Computed values

compound, symmetry, case, measured, method, remark, result
Ti-Ta-Al compound TiTaAl₆, Cmmm, "neutral Ti-on-Ta antisite (Ti_Ta), 32-atom cell, chemical potentials of the pure elements", -, PET-OMAD-S (machine-learned potential), -, formation energy -0.4 eV
Ti-Ta compound TiTa, Cmmm, "(100) face, 6.5 Å slab", -, PBE, -, density of states within about 0.2 eV of the Fermi energy 1.358 states/eV per atom
chromic chloride, -, 2D slab, -, PBEsol, -, E_vac − E_CBM 4.7 eV
hexagonal cadmium monosulfide, -, -, band gap 2.42 eV (hexagonal), SCAN, -, theoretical electronic band gap 1.5 eV
cobalt monoaluminide, P6₃/mmc, -, -, LDA, -, density of states within about 0.4 eV of the Fermi energy 0.857 states/eV per atom; spin polarization P close to the Fermi level -25.01 %; max. atomic spin moment m_s 0.524 μ_B
MgCdSSe, R3m, "As substituting for S, 1 in 7", -, r2SCAN, doubtful: it includes the strain energy of another functional's geometry, substitution energy E_sub 2.7 eV
Li2PdO2, Immm, "(010) surface, 7.6 Å film", -, HSE06@PBE, -, valence band maximum below the vacuum level 5.3 eV
scandium aluminum indium nitride (Sc₄AlInN₆), Cmmm, -, -, r2SCAN0, -, theoretical electronic band gap 2.6 eV